DFT results

Calculations on neutral C at an interstitial site in AlSr (space group Cmcm) (32-atom cell) with HSE06 yield an electronic density of states near the Fermi level (within about 0.4 eV) of 0.549 states/eV per atom. With LDA, we obtain for a neutral missing Sb atom in CuSb2Sn (space group I-42d) (32-atom cell) an electronic density of states near the Fermi level (within about 0.4 eV) of 0.514 states/eV per atom. With PBEsol, we obtain for Ta3Nb3W4Mo2 (space group I4/mmm) an electronic density of states near the Fermi level (within about 0.4 eV) of 0.720 states/eV per atom and an enthalpy of mixing ΔH_mix from the P4/mmm end members Ta3W2Mo and Nb3W2Mo of 0.094 meV/atom. Calculations on MgCd3Ge2 (space group Pn-3m) with PBEsol yield an electronic density of states near the Fermi level (within about 0.4 eV) of 0.214 states/eV per atom and an enthalpy of mixing ΔH_mix from the Fm-3m end members Mg2Ge and Cd2Ge of -7.503 meV/atom. Calculations on Sn on the S site in 2H-S2Ta (1 in 16) with TM (remark: doubtful: the average over energy may be far from the value at the Fermi level itself, and can even change the other way) yield an electronic density of states near the Fermi level (within about 0.4 eV) of 0.483 states/eV per atom. With HISS, we obtain for CuPt3Y2 (space group P63/mmc) an electronic density of states near the Fermi level (within about 0.4 eV) of 0.309 states/eV per atom. Calculations on Au on the Co site (4-fold site) in Co7Ge6Ti4 (space group Im-3m) (1 in 14) with r2SCAN+SOC yield an electronic density of states near the Fermi level (within about 0.4 eV) of 0.825 states/eV per atom. With LDA, we obtain for Mo3Ni (space group Pm-3n) an electronic density of states near the Fermi level (within about 0.4 eV) of 1.066 states/eV per atom.